First-principles data

* Mn2Ir4HgGe in R-3m: DFT-PBE magnetic moment per atom 1.0 μ_B/atom
* CoAg2 in P-3m1: DFT-PBE (remark: not the ground state) magnetic moment per atom 0.6 μ_B/atom
* MnFe2Co4Ni5 in Pmmm: DFT (LDA) magnetic moment per atom 1.2 μ_B/atom
* BiFeO3 in R3m: DFT-PBEsol magnetic moment per atom 0.6 μ_B/atom; vs lab value: BiFeO3 (perovskite): saturation moment per atom = 0.01 μB (in a saturating field, 5 K, weak ferromagnetism of canted antiferromagnet, epitaxial film, SQUID magnetometry)
* CaCr2O4 in Fd-3m, ferromagnetically ordered: LDA+U magnetic moment per atom 0.9 μ_B/atom
* CrZrCN in Cm: DFT-PBEsol magnetic moment per atom 0.0 μ_B/atom
* BaPbRu2O6 in I-42m: DFT (LDA) magnetic moment per atom 0.3 μ_B/atom
* CoGa in Pm-3m, same cell size and shape as RuGa: DFT-PBEsol magnetic moment per atom 0.1 μ_B/atom
* CaCuV4O12 in P-1: DFT (LDA) magnetic moment per atom 0.0 μ_B/atom
* H4MnO2BrCl in Cm, uniaxial strain ε = +1% along [010]: DFT-HSE06 magnetic moment per atom 0.6 μ_B/atom
* DyY in Pm-3m: DFT (LDA) (remark: not the ground state) magnetic moment per atom 2.4 μ_B/atom
* CuScPCl in R3m, same cell size and shape as CuScAsCl: DFT (LDA) magnetic moment per atom 0.0 μ_B/atom